Calculated properties

1. Ta2S (P4/mmm): r2SCAN+rVV10 net magnetization 0.00 μ_B/atom